With r2SCAN meta-GGA, we obtain for a Zn atom (bonded to 4 O; 2.33 Å from the defect) at interstitial H (charge +1; as a hydroxyl; nearest metals Zn at 2.3 Å, Zn at 2.4 Å, Ga at 2.5 Å, Zn at 2.6 Å and Ga at 2.7 Å) in amorphous In-Ga-Zn-O (In:Ga:Zn = 1:3:6) (remark: such values missed their lab check; a learned potential made the glass) a ⁶⁷Zn quadrupole coupling constant (C_Q) of 16.6 MHz and an EFG asymmetry parameter η of 0.77.
Calculations on a Si interstitial (Si_i) in ZnInGaO4 (IGZO) (R3m) (orientationally averaged, ordered configuration, +4 charge state, without scattering by free carriers) with r2SCAN + T-matrix and Boltzmann transport (remark: this method missed its lab check on dopants that give free carriers; the defect's scattering is probably a little low; the real, disordered material conducts heat much less well; rough, as an atom is too loosely held to be harmonic; its structure depends on the supercell's size) yield a lattice thermal conductivity κL (300 K, 1e17 defects/cm³) of 23.9 W/(m·K), a lattice thermal conductivity at 300 K for a defect concentration of 1 × 10¹⁸ cm⁻³ of 23.1 W/(m·K), a lattice thermal conductivity at 300 K for a defect concentration of 1 × 10¹⁹ cm⁻³ of 19.1 W/(m·K) and a lattice heat conductivity for 1 × 10²⁰ defects per cubic centimetre at 300 K of 9.80 W/(m·K).
Calculations on a substrate-free ZrO2 film with a thickness of 5 cation layers, cut parallel to the (101) plane of the polar Pca21 crystal (polar axis along c, clean surfaces) with r2SCAN+rVV10 (remark: not checked against measurements; it may have no barrier to the lower form; only metastable) yield a ratio of mid-film to bulk polar displacement along the bulk polar direction of 75 %, a magnitude of the lateral cation–anion polar displacement at the film's mid-thickness of 0.254 angstrom and a polar displacement Δz (cation minus anion) in the central layers of the slab, toward the positive surface of 0.076 angstrom.
Calculations on the ligand transfer O* + CF4 → O-CF3* + F*, which hands F to a top Sn atom (originally bonded to 5 O) on (110) face of rutile SnO2 without adsorbates (A = 1.29 nm² per surface cell) with transition-state theory on RPBE//r2SCAN+rVV10 (remark: not checked against measurements; sensitive to the slab's thickness) yield a log10 of the rate of passing over the activation barrier in s⁻¹ per available site, gas reactant at 1 Torr, 150 °C of -24.1, a log10 of the rate of passing over the activation barrier in s⁻¹ per available site, gas reactant at 1 Torr, 250 °C of -19.0 and a log10 of the rate of passing over the activation barrier in s⁻¹ per available site, gas reactant at 1 Torr, 350 °C of -15.6.
With r2SCAN meta-GGA, we obtain for an O atom (bonded to 2 In and 2 Zn; 3.03 Å from the defect) at an O vacancy with one H 3.2 Å away (charge -1; as H on metal; the missing O was bonded to 1 In, 1 Ga and 2 Zn; the metals nearest to the vacant site are Ga at 1.5 Å, In at 1.9 Å, Zn at 2.2 Å, In at 3.0 Å and In at 3.6 Å) in amorphous In-Ga-Zn oxide (In:Ga:Zn = 2:1:2) (remark: such values missed their lab check; a learned potential made the glass; metals trap two of the electrons, and in HSE06 such forms are almost never as stable as charge +1) an electric quadrupole coupling constant C_Q of the O-17 nucleus of -2.41 MHz and an EFG asymmetry parameter η of 0.53.
Calculations on a bilayer of H-MoSTe (Te-Mo-S from the bottom) on H-MoSTe (S-Mo-Te from the bottom) in AbA BaB stacking (stacking sequence read from the bottom up, capital letters denote anions) with rev-vdW-DF2 with spin-orbit coupling (remark: not checked against measurements) yield a zone-center VBM energy with the top-side vacuum level set to zero of -6.091 eV, a proportion of the valence-band-edge state localised in layer 1 from the bottom of 50 %, a proportion of the valence-band-edge state localised in layer 2 from the bottom of 50 %, a conduction band minimum at 0.59 of the way along Γ–K relative to the top vacuum level of -5.207 eV, a wavefunction weight on layer 1 from the bottom at the conduction band edge Ec of 50 % and a wavefunction weight on layer 2 from the bottom at the conduction band edge Ec of 50 %.
Calculations on a defect pair of a Mg-on-Ti substitution and a Mg-on-Ti substitution (MgTi–MgTi) in rutile titanium(IV) oxide (P42/mnm) (charge -1, spin 1/2, about C1 symmetry, nucleus: Mg with 6 O at 1.90 to 2.07 Å, part of the defect, 2.07 Å from the atom with the most spin) with PBEsol on HSE06 geometries (remark: this charge is never the stable one; the isotropic part lacks core polarization) yield a ²⁵Mg isotropic hyperfine coupling constant of 1.48 MHz and a ²⁵Mg axial hyperfine parameter b (A∥ = a + 2b) of -0.22 MHz.
Calculations on the reaction TiCl3* → TiCl2* + Cl* (further dissociation; following TiCl4 → TiCl3* + Cl*; the grafted Ti is bonded to three Pt of the surface) on bare Pt(111) (1.07 nm² cell) with rev-vdW-DF2//r2SCAN+rVV10 (remark: not checked against measurements; its electronic state is in doubt) yield an energy of the products relative to the reactants of 0.42 eV and a reaction energy to the product at the most stable site found of 0.36 eV.
Calculations on a defect pair of a Cd-on-Ga substitution and a Sn-on-Ga substitution (CdGa–SnGa) in α-gallium mononitride (global-minimum configuration found for each charge state) with HSE06 hybrid DFT (remark: not checked against measurements) yield a formation energy relative to the unstrained crystal at -1.5% hydrostatic volume strain, defect charge 0 of 278 meV, a formation energy relative to the unstrained crystal at +1.5% hydrostatic volume strain, defect charge 0 of -269 meV, a formation energy at -2% (001) biaxial strain relative to the unstrained crystal, q = 0 of 579 meV, a formation energy at +2% (001) biaxial strain relative to the unstrained crystal, q = 0 of -566 meV, a ΔE_form (-1% strain, uniaxial stress ∥ [100], q = 0, most stable orientation) of 95 meV and a ΔE_form (+1% strain, uniaxial stress ∥ [100], q = 0, most stable orientation) of -102 meV.
With HISS, we obtain for V_Ga close to the coherent In0.5Ga0.5As/InP(001) heterointerface, In0.5Ga0.5As strained to InP (d = 8.1 Å from interface 1 into In0.5Ga0.5As, NN: 4 As) (remark: one site in one model; the defect moves or rebonds away from this site; a broken-symmetry spin state; the same calculation in HSE06 missed its lab check) a Hubbard U of the defect level, U_eff, with q = -1 as the middle charge state of -0.18 eV.
With r2SCAN-D4/SMD//B3LYP-D4, we obtain for aqueous Si-Ge scission with the HF/H3O⁺ pair as the etchant (SiH2(GeH3)-GeH3 cluster for SiGe) (associative route in 1 M pre-associated etchant with 3 extra explicit solvent waters) (remark: this method missed its lab check; ωB97M-V's barriers for Ge and SiGe are far above those from measured etch rates) a ΔG‡ at 25 °C (maximum rise in G from the reactants or any prior minimum) of 134.5 kJ/mol and a log10 of the per-bond transition state theory rate in s⁻¹ at 25 °C with 1 M preformed etchant complex of -10.8.
With PBEsol on r2SCAN+rVV10 geometries, we obtain for the 6-cation-layer free-standing (10-10) slab of hexagonal wurtzite GaN (P63mc) (2×1 cell, bare, 1 Al_Ga per 33 Å² cell, dopants in the second cation layer) (remark: not checked against measurements) a solution energy (taking up wurtzite AlN and giving off wurtzite GaN) of 0.041 eV per Al and a change in vacuum-level discontinuity on dopant incorporation (surface near the dopants minus remote surface) of -0.02 eV.